DFT results

amorphous Si3N4 with 4.3 NH2 and 4.3 NH per nm², reaction N-H* + SiMe3(NMe2) → N-SiMe3* + HNMe2 (first ligand exchange), surface cell area 1.16 nm² / r²SCAN+rVV10 (remark: one patch of a glass that a learned potential made) / ZPE(TS) − ZPE(adsorbed state): -0.06 eV / zero-point vibrational energy (ZPVE) correction to the TS energy, relative to the separated reactants: -0.05 eV / ΔZPE_ads before reaction: 0.01 eV
low-cristobalite SiO2(101) with 4.9 single silanol groups per square nanometre, reaction O-Hf(NEtMe)3* + AcOH → O-Hf(NEtMe)2(OAc)* + HNEtMe (co-reactant's ligand exchange; following O-H* + Hf(NEtMe)4 → O-Hf(NEtMe)3* + HNEtMe; the grafted Hf is bonded to one O and one OH of the surface), surface cell area 1.63 nm² / r²SCAN+rVV10 (remark: the saddle may be that of another motion) / ZPE(TS) − ZPE(adsorbed state): 0.00 eV / zero-point vibrational energy (ZPVE) correction to the TS energy, relative to the separated reactants: 0.03 eV
(2×1)-reconstructed Si(100) carrying one Cl on every dimer atom, etch step Cl2(g) → Cl (near the surface, with no covalent bond to it) + Cl (on a further Si), with none of the surface's bonds parted (the first reaction of Cl2 near the Si-Ge back bond of (*Ge)SiCl3; once the site has reacted with 2 Cl2; Ge in place of two of the site's Si neighbours), surface unit cell of 1.18 nm² / r²SCAN+rVV10 (remark: includes the strain of a crowded layer) / ΔE_ZPE for the barrier measured from the adsorbed state: -0.01 eV / ZPE correction to E_TS (referenced to separated reactants): 0.00 eV / zero-point energy correction to the pre-reaction adsorption energy: 0.01 eV
Cl-covered Si0.5Ge0.5(001)-2×1, strained to the lattice of Si (−2.0%), reaction H2(g) + Cl* → H* + HCl(g) (exchange with a surface group; the two bonds swap partners) at a surface Si atom, 2.36 nm² cell / r²SCAN+rVV10 (remark: one random arrangement of the alloy) / ZPE(TS) − ZPE(adsorbed state): 0.04 eV / zero-point vibrational energy (ZPVE) correction to the TS energy, relative to the separated reactants: 0.08 eV / ΔZPE_ads before reaction: 0.04 eV / difference in zero-point energy between the separated products and the separated reactants (products minus reactants): 0.08 eV
clean Rh(111), reaction N2H4 → NH2* + NH2* (dissociative adsorption), surface cell area 0.99 nm² / r²SCAN+rVV10 (remark: r2SCAN+rVV10's magnetism here may be an artefact) / ZPE(TS) − ZPE(adsorbed state): -0.13 eV / zero-point vibrational energy (ZPVE) correction to the TS energy, relative to the separated reactants: -0.05 eV / ΔZPE_ads before reaction: 0.08 eV / ZPE contribution to the overall reaction energy, from the separated reactants to the product: -0.02 eV
bare TiN(100) surface, reaction Hf(NMe2)4 → Hf(NMe2)3* + NMe2* (dissociative adsorption), surface cell area 1.16 nm² / r²SCAN+rVV10 (remark: crowded by its periodic images; its electronic state is in doubt) / ZPE(TS) − ZPE(adsorbed state): -0.01 eV / zero-point vibrational energy (ZPVE) correction to the TS energy, relative to the separated reactants: -0.02 eV
Mo(110)-(2×1)-O surface (0.5 ML, threefold hollow sites), reaction H2S → SH* + H* (dissociative adsorption), surface cell area 1.12 nm² / r²SCAN+rVV10 / ZPE(TS) − ZPE(adsorbed state): -0.10 eV / zero-point vibrational energy (ZPVE) correction to the TS energy, relative to the separated reactants: -0.01 eV / ΔZPE_ads before reaction: 0.08 eV / ZPE contribution to the overall reaction energy, from the separated reactants to the product: 0.15 eV
4H-SiC(0001) with H on all other sites, reaction CH3* → CH2* + H* (decomposition of an adsorbed fragment; the group's H moves to a surface Si atom that is two bonds from its site) at two neighbouring top atoms (Si-CH3 and bare Si), surface cell area 0.98 nm² / r²SCAN+rVV10 / ZPE correction to the barrier: -0.16 eV / ΔE_ZPE of the reaction: -0.13 eV